Formula; System; Theory; Remark; Result
Al(CH3)3/NiAl(110) (Al/Ni termination, acac precoverage 2.4 × 10¹⁴ cm⁻²); 1.64 nm² cell, acac: acetylacetonate; r2SCAN+rVV10//rev-vdW-DF2; "the same calculation in rev-vdW-DF2 missed its lab check on clean surfaces; the clean surface's cell may differ in width"; change in adsorption energy from the clean surface (positive if weaker) 0.31 eV
hydroxyl-covered monoclinic HfO2(-111) with OH densities of 2.3 nm⁻² (terminal) and 2.3 nm⁻² (bridging); "C atom (in C5HF6O2; bonded to O and 2 C; one of 2 alike) of reacted hexafluoroacetylacetone (enol) (split into C5HF6O2 (on Hf) and H (on O)), surface concentration Γ = 0.76 nm⁻²"; PBEsol ΔSCF on r2SCAN+rVV10 geometries; "not checked against measurements; other products may be lower; less sure, as electrons probably drifted into a level that the hole pulls down"; core-level C 1s binding-energy shift (relative to C bonded to O and 2 C in gaseous Hhfac, 1.23, 1.43 and 1.54 Å from its heavy neighbours) -1.70 eV